Computed values

RPBE predicts that Cl diffusion along the Σ3 (110) twist grain boundary in bcc Mo (remark: the same calculation in r2SCAN missed its lab check) has a ΔE_sub of Cl relative to the most stable Cl state there of 0.00 eV, a substitutional chlorine–molybdenum vacancy pair energy relative to the most stable chlorine state there of 1.30 eV and a ΔE_int for Cl (interstitial or interstitialcy, relative to the most stable Cl state there) of 1.40 eV.
r2SCAN meta-GGA predicts that interphase-boundary diffusion of Cl along coincidence-matched Mo(110)/N-terminated WC-prototype TaN(0001) (15:14 surface unit cells, twist angle 0.4°, in-plane strain in TaN of 1.4% and -0.7%) (remark: this method missed its lab check; an idealized interface) has a ΔE_sub of Cl relative to the most stable Cl state there of 0.00 eV, a substitutional chlorine–molybdenum vacancy pair energy relative to the most stable chlorine state there of 0.94 eV and a ΔE_int for Cl (interstitial or interstitialcy, relative to the most stable Cl state there) of 1.00 eV.
RPBE predicts that Cl diffusion along the coincidence interface of Ir(111) with N-terminated wurtzite AlN(000-1) (matched at 4:3 surface cells, rotated by 30°, AlN strained by 1% and 1%) (remark: the same calculation in r2SCAN missed its lab check; an idealized interface) has a ΔE_sub of Cl relative to the most stable Cl state there of 0.00 eV and a ΔE_int for Cl (interstitial or interstitialcy, relative to the most stable Cl state there) of 0.14 eV.